Calculated properties

SiGeTe2I2 (space group P-1) by rVV10 (remark: doubtful: it relaxed to a cell whose proportions differ from the given one's by over 8%) => shear modulus (Hill average) 9.80 GPa, Young's modulus (Hill average) 25.30 GPa, highest zone-centre vibration of the computed cell 375.2 cm⁻¹, energy of mixing from SiTeI and GeTeI in the C2/m structure 3.299 meV/atom, Poisson's ratio (Hill average) 0.291
Ca4F3H5 (space group No. 215) by DFT-r2SCAN => bulk modulus 61 GPa
Mg2HfZn6 (space group P6/mmm) by DFT (LDA) => volume 15.6 Å³/atom
K4Sb2Zn (space group No. 166), under biaxial strain of -1% in the (10-10) plane by DFT-r2SCAN => static permittivity 7.7
BaInNi (space group No. 187) by HSEsol => density of states within about 0.2 eV of the Fermi level 0.720 states/eV per atom, mean Fermi velocity 4.525 10⁵ m/s
Ag2GeHgS3Se (space group No. 8) by HSE12s => mean electron mass 0.14 m_e
N2OSr3Zn (space group No. 123) by TM => hole mass (harmonic mean over directions) 0.665 m_e
germanium dioxide (space group No. 122) by r²SCAN+D3(BJ) => highest zone-centre vibration of the computed cell 940.7 cm⁻¹
Se6Sn2Ti (space group No. 12), uniaxially strained by -3.6% along [010] by optB86b-vdW => density of states within about 0.2 eV of the Fermi level 0.316 states/eV per atom, energy relative to the unstrained cell 5.547 meV/atom, uniaxial stress, positive in tension -2.348 GPa
Hg2Zn3SeTe4 (space group R3m), on the lattice of Cd2Zn3SeTe4 by DFT-HSE06 => calculated band gap 0.46 eV
MoNbZr (space group No. 156) by DFT-PBEsol => volume 17.9 Å³/atom
AuCaCu2Y2 (space group No. 107), lattice parameters set to CaY2Pt2Au values by DFT-HSE06 => density of states within about 0.4 eV of the Fermi level 0.517 states/eV per atom